Computed values

[r2SCAN] CaAg2Au (P2_1/c): EFG tensor eigenvalue V_zz for Ca = 1.31 ×10²¹ V/m², η_Q(Ca) = 0.90, modulus of the calcium nuclear quadrupole coupling e²Qq/h = 1.29 MHz, maximum calcium nuclear quadrupole resonance (NQR) frequency = 0.253 MHz
[r2SCAN] YPd6In5 (Cmmm): real part ε_1 of the complex permittivity for 633 nm light = -5.1, ε_2 at 633 nm = 14